First-principles data

We ran r2SCAN ΔSCF on r2SCAN+rVV10 geometries on a surface Si atom (bonded to 3 Si, and to O of the adsorbate; 0.4 Å below the adsorbate-free surface's top heavy atom) beside intact adsorbed HCOOH on bare Si(100), with buckled dimers (p(2×2)) (coverage 0.85 per nm²) (remark: at best metastable, as a reacted form is lower) and found that its Si 2p3/2 binding energy (referenced to the vacuum level of the adsorbate-free surface, calibrated to one measured line) is 104.85 eV, its XPS chemical shift of Si 2p3/2 from the substrate component is 0.60 eV, its ΔBE_initial(Si 2p3/2) vs. substrate peak is 0.35 eV and its final-state relaxation term in BE(Si 2p3/2) − BE(substrate Si 2p3/2) is 0.25 eV.